Q: What does rVV10 give for a freestanding sheet of RuI3 in P-31m (2-layer slab) (remark: doubtful)?
A: The cleavage energy Ecl is 0.3 J/m².

Q: What does MACE-MPA-0+D3(BJ) (machine-learned potential) give for a sheet of Zr3Ti2S10 in C2/m (1 layer) (remark: doubtful)?
A: The cleavage energy Ecl is 0.4 J/m².

Task: estimate the rev-vdW-DF2 result for a freestanding sheet of Sn4Ge4Se5Te3 in Pm (2-layer slab) (remark: doubtful: the cells may differ in a second way, such as a distortion that only some of them made, so their differences needn't come from the stated change).
Answer: cleavage energy Ecl 0.5 J/m²

Task: estimate the DFT (LDA) result for a sheet of GeSb2Se4 in R3m (1 layer).
Answer: cleavage energy Ecl 0.3 J/m²

Q: What does r²SCAN+D3(BJ)-ATM give for a freestanding sheet of AsNbO4 in P-1 (2-layer slab)?
A: The cleavage energy Ecl is 0.2 J/m².

Q: What does r²SCAN+D3(BJ) give for a sheet of RhTeBr in P21/m (2 layers)?
A: The cleavage energy Ecl is 0.4 J/m².

Task: estimate the rVV10 result for a freestanding sheet of Ti3Te2 in I4/mmm (2-layer slab).
Answer: cleavage energy Ecl 0.5 J/m²

Q: What does r²SCAN+D3(BJ) give for a freestanding sheet of PtPdSe4 in C2/m (2-layer slab)?
A: The cleavage energy Ecl is 0.6 J/m².

Q: What does rev-vdW-DF2 give for a freestanding sheet of Zn2In2S5 in R3m (number of layers: 1)?
A: The cleavage energy Ecl is 0.7 J/m².

Task: estimate the PET-MAD-S 1.6+D3(BJ) (machine-learned potential) result for a freestanding sheet of ZrSe2Br2 in P-1 (2-layer slab).
Answer: cleavage energy Ecl 0.3 J/m²

Q: What does r²SCAN+D3(BJ) give for a freestanding sheet of MoReS3Te in Pm (2-layer slab)?
A: The cleavage energy Ecl is 0.5 J/m².

Q: What does PET-MAD-S 1.6+D3(BJ) (machine-learned potential) give for a sheet of InSiS3 in P-31m (2 layers)?
A: The cleavage energy Ecl is 0.3 J/m².

Q: What does MACE-MPA-0+D3(BJ) (machine-learned potential) give for a sheet of Nb3SBr7 in P3m1 (1 layer)?
A: The cleavage energy Ecl is 0.3 J/m².

Q: What does DFT (LDA) give for a freestanding sheet of 2H-MoSSe (3-layer slab)?
A: The cleavage energy Ecl is 0.4 J/m².

Task: estimate the PET-MAD-S 1.6+D3(BJ) (machine-learned potential) result for a sheet of Sn4PtS8Se2 in Cm (2 layers).
Answer: cleavage energy Ecl 0.3 J/m²

Q: What does r²SCAN+D3(BJ) give for a freestanding sheet of Sn4PtS9Se in Cm (2-layer slab)?
A: The cleavage energy Ecl is 0.3 J/m².